Within HSE06 with r²SCAN's spin-orbit shift, monolayer GaGeTe stacked on monolayer PtS2 is found to have a theoretical Eg(PtS2) of 2.62 eV and a theoretical Eg(GaGeTe) of 1.58 eV. monolayer BN stacked on monolayer CdPSe3 was studied in HSE06 with r²SCAN's spin-orbit shift, where its theoretical Eg(CdPSe3) equals 2.37 eV and its theoretical Eg(BN) equals 5.65 eV. Within HSE06 with r²SCAN's spin-orbit shift, monolayer GaSe stacked on monolayer BiOBr is found to have a theoretical Eg(BiOBr) of 3.08 eV and a theoretical Eg(GaSe) of 2.98 eV. monolayer CdCl2 stacked on monolayer HfS3 was studied in HSE06 with r²SCAN's spin-orbit shift, where its theoretical Eg(HfS3) equals 1.94 eV and its theoretical Eg(CdCl2) equals 5.39 eV. Within HSE06 with r²SCAN's spin-orbit shift, monolayer PtS2 stacked on monolayer PtSSe is found to have a theoretical Eg(PtSSe) of 2.11 eV and a theoretical Eg(PtS2) of 2.62 eV. Within HSE06 with r²SCAN's spin-orbit shift, monolayer Bi2Te3 stacked on monolayer In2Se3-down is found to have a theoretical Eg(In2Se3-down) of 1.50 eV. monolayer HfS2 stacked on monolayer InSe was studied in HSE06 with r²SCAN's spin-orbit shift, where its theoretical Eg(InSe) equals 2.39 eV and its theoretical Eg(HfS2) equals 2.01 eV. monolayer SrFI stacked on monolayer PdSe2 was studied in HSE06 with r²SCAN's spin-orbit shift, where its theoretical Eg(PdSe2) equals 2.25 eV and its theoretical Eg(SrFI) equals 5.42 eV. monolayer Mo0.25W0.75Se2 stacked on monolayer PtSe2 was studied in HSE06 with r²SCAN's spin-orbit shift, where its theoretical Eg(PtSe2) equals 1.74 eV and its theoretical Eg(Mo0.25W0.75Se2) equals 1.74 eV. Within HSE06 with r²SCAN's spin-orbit shift, monolayer ZrS2 stacked on monolayer ZrSeS is found to have a theoretical Eg(ZrSeS) of 1.38 eV and a theoretical Eg(ZrS2) of 1.98 eV. Within HSE06 with r²SCAN's spin-orbit shift, monolayer HfS2 stacked on monolayer PtS2 is found to have a theoretical Eg(PtS2) of 2.62 eV and a theoretical Eg(HfS2) of 2.01 eV. Within HSE06 with r²SCAN's spin-orbit shift, monolayer GaS stacked on monolayer HfNI is found to have a theoretical Eg(HfNI) of 1.37 eV and a theoretical Eg(GaS) of 3.30 eV. monolayer PtSSe stacked on monolayer ZrS2 was studied in HSE06 with r²SCAN's spin-orbit shift, where its theoretical Eg(ZrS2) equals 1.98 eV and its theoretical Eg(PtSSe) equals 2.11 eV. Within HSE06 with r²SCAN's spin-orbit shift, monolayer BN stacked on monolayer HfNCl is found to have a theoretical Eg(HfNCl) of 3.37 eV and a theoretical Eg(BN) of 5.65 eV. Within HSE06 with r²SCAN's spin-orbit shift, MoSTe on MoTeSe is found to have a theoretical Eg(MoTeSe) of 1.59 eV and a theoretical Eg(MoSTe) of 1.49 eV. monolayer BiTeI stacked on monolayer SnS2 was studied in HSE06 with r²SCAN's spin-orbit shift, where its theoretical Eg(SnS2) equals 2.46 eV and its theoretical Eg(BiTeI) equals 1.17 eV.